First-principles data

Q: What does PBEsol give for KReF6 (Fm-3m)?
A: The bulk modulus B is 16 GPa.

Task: estimate the LDA result for Al₄Fe₃Mn (P4/mmm).
Answer: bulk modulus B 194 GPa

Q: What does EAM (force field) give for CoMo (Pm3̄m) (lattice fixed to that of TiCo)?
A: The bulk modulus B is 176 GPa.

Task: estimate the PBEsol result for IrTiSr₂O₆ (C2/m) (lattice fixed to that of Sr₂HfIrO₆).
Answer: bulk modulus B 137 GPa